transition-state theory on HSE06-D3(BJ)//r2SCAN+rVV10 run on dried non-crystalline SiO2 featuring exposed, strained Si sites and free OH groups at an areal density of 1.4 nm⁻², PCl3 adsorbed, supercell area of 1.45 nm² (remark: not checked against measurements; one patch of a glass that a learned potential made; the slab has a lower form) finished: Arrhenius activation energy of molecular desorption (250 °C) = 0.61 eV, log10 of the rate constant of molecular desorption in s⁻¹ (150 °C) = 8.7, log10 of the rate constant of molecular desorption in s⁻¹ (250 °C) = 10.1, log10 of the rate constant of molecular desorption in s⁻¹ (350 °C) = 11.1, log10 of the rate constant of molecular desorption in s⁻¹ (450 °C) = 11.7